F-doped Σ7 (321)[-111] symmetric tilt grain boundary in fcc Ir, substituting on the most compressed Ir site, one solute atom per 0.83 nm² / r²SCAN (remark: this method missed its lab check) / ΔE_seg (bulk Ir substitutional reference, negative = exothermic segregation): -0.11 eV